Simulation summary

DFT-r2SCAN run on Ti4Co3Ir (space group R-3m) finished: logarithmic volume derivative of the magnetic moment = 1.84, incompressibility K = 181 GPa
DFT-r2SCAN run on Pt3In2As (space group Cmcm) finished: DOS at EF = 0.34 per eV per atom
DFT-HSE06 run on TiGeTe (space group P4/nmm) finished: calculated fundamental gap including spin–orbit effects = 0.00 eV
r2SCAN+U+rVV10 run on CsRbMnBr4 (space group No. 11) finished: electron DOS mass mde = 0.43 m₀, effective density of states in the conduction band at 300 K = 7.1e+18 cm^-3, energy offset of the next same-spin conduction band = 0.21 eV, mh* = 1.4 m₀, DOS effective mass m*_DOS (holes) = 4.2 m₀, 300 K effective density of valence-band states NV = 2.1e+20 cm^-3
DFT-r2SCAN run on Ta2Nb5Pt (space group No. 139) finished: imaginary part of the interband dielectric function at 0.5 eV = 94, imaginary part of the interband dielectric function at 0.75 eV = 84, imaginary part of the interband dielectric function at 1 eV = 69, imaginary part of the interband dielectric function at 1.25 eV = 50, imaginary part of the interband dielectric function at 1.5 eV = 39, imaginary part of the interband dielectric function at 2 eV = 28
DFT-r2SCAN run on ScNi5Zn7 (space group Imm2) finished: imaginary part of the interband dielectric function at 3 eV = 13, imaginary part of the interband dielectric function at 5 eV = 5.6
DFT-r2SCAN run on Sr2CaTaO6 (space group No. 12) finished: 5d orbital population per Ta atom (occupied states) = 2.3, DOS-weighted average of E − EF over occupied Ta 5d states = -3.13 eV, 2p orbital population per O atom (occupied states) = 5.1, DOS-weighted average of E − EF over occupied O 2p states = -1.62 eV
DFT-r2SCAN run on In8Sn2Bi (space group No. 12) finished: V/N = 27.9 Å^3/atom
DFT-r2SCAN run on ZnAlON (space group No. 29) finished: elastic modulus c44 = 55.8 GPa, elastic modulus c55 = 61.4 GPa, elastic modulus c66 = 64.6 GPa
DFT-r2SCAN run on Ba2SnGe2 (space group No. 65) finished: V/N = 31.6 Å^3/atom
r2SCAN+rVV10 run on TlAgPdBr5 (space group C2/c) finished: DOS(EF) (with SOC) = 0.07 per eV per atom
r2SCAN+rVV10 run on Mn2VSe6 (space group C2/m) finished: Mn-3d N(EF) per eV per Mn atom = 0.096, V-3d N(EF) per eV per V atom = 1.17, Se-4p N(EF) per eV per Se atom = 0.27
DFT-r2SCAN run on YbGaGe (space group No. 194) finished: calculated fundamental gap including spin–orbit effects = 0.00 eV
DFT-r2SCAN run on MnFeGa (space group No. 62) finished: formation enthalpy = -0.16 eV/atom
r2SCAN+rVV10 run on Ba2PdS3 (space group No. 71) finished: formation enthalpy = -1.74 eV/atom
r2SCAN+U run on Y2NiCoO6 (space group No. 14) finished: 2p orbital population per O atom (occupied states) = 5.0, mean energy of the filled oxygen 2p states measured from the valence band edge = -2.87 eV
DFT-r2SCAN run on Sr2BN2Br (space group No. 166) finished: strontium electric field gradient (Vzz) = 9.76 ×10²¹ V/m², Sr quadrupolar asymmetry parameter ηQ = 0.00, Sr quadrupolar coupling magnitude = 72.0 MHz, highest ν_NQR(Sr) = 12.0 MHz, boron electric field gradient (Vzz) = -3.55 ×10²¹ V/m², B quadrupolar asymmetry parameter ηQ = 0.00
DFT-r2SCAN run on Co3Ga4 (space group No. 12) finished: bare plasma frequency ωpl = 2.67 eV, vF,rms = 4.03 ×10⁵ m/s, λ × ρ0 = 34.9 ×10⁻¹⁶ Ω m², minimum unscreened plasma frequency = 2.33 eV, Drude plasma energy (maximum over directions) = 2.85 eV, electrical resistivity times electron mean free path (ρ·λ) for transport along the best axis = 31.4 ×10⁻¹⁶ Ω m²
DFT-r2SCAN run on Ca8In3 (space group P-1) finished: V/N = 33.4 Å^3/atom
DFT-r2SCAN run on La4Ni2Au (space group No. 9) finished: bare plasma frequency ωpl = 1.73 eV, vF,rms = 1.86 ×10⁵ m/s, λ × ρ0 = 33.1 ×10⁻¹⁶ Ω m², minimum unscreened plasma frequency = 1.65 eV, Drude plasma energy (maximum over directions) = 1.84 eV, electrical resistivity times electron mean free path (ρ·λ) for transport along the best axis = 29.3 ×10⁻¹⁶ Ω m²
DFT-r2SCAN run on PbErCuSe3 (space group Pnma) finished: 6s orbital population per Pb atom (occupied states) = 2.0, mean energy of the filled lead 6s states measured from the valence band edge = -7.83 eV, 6p orbital population per Pb atom (occupied states) = 1.5, 5d orbital population per Er atom (occupied states) = 1.9, 3d orbital population per Cu atom (occupied states) = 9.7, mean energy of the filled copper 3d states measured from the valence band edge = -1.93 eV
DFT-r2SCAN run on Pt3Zn (space group I4/mmm) finished: compression modulus = 235 GPa
DFT-r2SCAN run on TaNb5Mo4 (space group P4/mmm) finished: bare plasma frequency ωpl = 7.13 eV, vF,rms = 6.60 ×10⁵ m/s, λ × ρ0 = 7.04 ×10⁻¹⁶ Ω m², minimum unscreened plasma frequency = 6.11 eV, Drude plasma energy (maximum over directions) = 7.59 eV, electrical resistivity times electron mean free path (ρ·λ) for transport along the best axis = 6.15 ×10⁻¹⁶ Ω m²
r2SCAN+rVV10 run on Y3In3PaSe8 (space group No. 166) finished: conduction-band effective mass parallel to the ab plane = 4.8 m₀, electron effective mass me* along the c direction = 3.5 m₀
DFT-r2SCAN run on Ta2V3Fe (space group No. 166) finished: average volume of tantalum atoms by Bader partitioning = 17.1 Å³, average volume of vanadium atoms by Bader partitioning = 12.2 Å³, average volume of iron atoms by Bader partitioning = 15.6 Å³
DFT-r2SCAN run on AgAuBi (space group No. 216) finished: V/N = 24.2 Å^3/atom
DFT-r2SCAN run on Sc8AsP3Te3 (space group R-3m) finished: arsenic electric field gradient (Vzz) = 0.44 ×10²¹ V/m², As quadrupolar asymmetry parameter ηQ = 0.00, As quadrupolar coupling magnitude = 3.32 MHz, highest ν_NQR(As) = 1.66 MHz, phosphorus electric field gradient (Vzz) = 0.50 ×10²¹ V/m², P quadrupolar asymmetry parameter ηQ = 0.33
DFT-r2SCAN run on Ti3PO (space group Cmcm) finished: bare Drude plasma energy = 3.36 eV, lowest principal unscreened plasma frequency = 2.36 eV, position of the lowest plasmon resonance = 7.09 eV, Q_LSP (−ε′/ε″) at 633 nm = 0.04, total solar absorptance of an opaque surface = 41 %, luminous transmittance of a 10 nm thick film = 21 %
DFT-r2SCAN run on HfZrGe4 (space group No. 38) finished: V/N = 18.0 Å^3/atom
DFT-r2SCAN run on KSrZnF6 (space group No. 74) finished: electron effective mass me* along the c direction = 5.4 m₀, me*[010] = 23 m₀
r2SCAN shifted to the HSE06 gap+SOC run on Na3HPo (space group No. 221) finished: long-wavelength refractive index = 2.28, high-frequency dielectric constant ε∞ = 5.20, n at 589 nm = 2.58, E_onset (direct absorption, α = 1/μm) = 2.32 eV, calculated energy difference ΔE (absorption onset minus band gap) = 0.02 eV, E_onset (direct absorption, α = 10/μm) = 2.92 eV
DFT-r2SCAN run on TaPdAu (space group No. 44) finished: DOS(EF) (with SOC) = 0.43 per eV per atom